Simulation summary

N on O's site next to Nb on Zr's site in monoclinic ZrO2 (space group P21/c) (charge -1, spin 1/2, on the O site with 4 Zr at a mean 2.21 Å, about C1 symmetry, nucleus: Zr with 6 O at 2.07 to 2.31 Å and 1 N at 2.19 Å, 3.34 Å from the atom with the most spin) was studied in PBEsol on HSE06 geometries (remark: hardly checked against measurements for such a metal; the isotropic part is numerically unsure by about 3 MHz; the isotropic part lacks core polarization), where its isotropic hyperfine parameter a for zirconium-91 equals -2.33 MHz.